DFT results

According to r2SCAN molecular dynamics, the recoil ejection of F from the surface of monoclinic-phase HfO2 (-111), bare, then loaded with HF at 0.8 per square nanometre (T = 0 K, cell area A = 1.31 nm², E_recoil = 8.47 eV, outward and ⊥ surface, F bound to 2 substrate Hf atoms, height −0.81 Å relative to the topmost atom, single trajectory) (remark: the fragment may still share charge with the slab where its flight was stopped) has an atomic-sphere magnetic moment of the F at t = 5.91 fs of 0.00 μ_B, an atomic-sphere magnetic moment of the F at t = 12.35 fs of 0.00 μ_B, an atomic-sphere magnetic moment of the F at t = 18.33 fs of 0.00 μ_B, an atomic-sphere magnetic moment of the F at t = 26.37 fs of 0.00 μ_B, an atomic-sphere magnetic moment of the F at t = 35.26 fs of 0.00 μ_B and an atomic-sphere magnetic moment of the F at t = 44.26 fs of 0.00 μ_B.
At the HSE06-D3(BJ)//r2SCAN+rVV10 with a ωB97M-V cluster correction level, the etch step (*O)3SiF + HF(g) → (*O)2SiF2 + *OH (HF breaking the Si-O back bond) on low quartz SiO2(10-10) with 7.6 vicinal silanols per square nanometre (periodic slab with a lateral area of 1.31 nm²) (remark: r2SCAN+rVV10 missed its lab check on barriers; a lower path may exist) shows an activation energy Ea with respect to the adsorbed reactant state of 1.92 eV, an energy of the transition state with respect to the infinitely separated reactants of 1.26 eV and a reverse activation barrier of 1.59 eV.
At the HSE06 level, Ca_Al-V_O in α-alumina (charge 0, spin 1/2, about C1 symmetry, nucleus: Ca with 5 O at 2.09 to 2.44 Å, part of the defect, 3.03 Å from the atom with the most spin) (remark: the isotropic part lacks core polarization) shows an A_iso(⁴³Ca) of -77.8 MHz and an anisotropic ⁴³Ca hyperfine constant b (A∥ = a + 2b) of -7.29 MHz.
According to r2SCAN with half a core hole, an O atom (neighbours Ga at 1.83 Å (which has 4 O), Zn at 1.91 Å (4 O), Zn at 1.97 Å (4 O); 2.53 Å from the defect) at an O vacancy (charge 0; the missing O was bonded to 2 In and 2 Zn; nearest metals In at 1.6 Å, In at 1.9 Å, Zn at 2.4 Å, Zn at 3.1 Å and Ga at 3.6 Å) in underdense amorphous InGaZnO4 of density 5.53 g/cm³ (remark: such values missed their lab check; a learned potential made the glass) has an O K-edge XAS onset shift vs. the same atom in the defect-free structure of -0.29 eV and an O K-edge XAS spectral centroid relative to that of the same atom in the absence of the defect of -0.35 eV.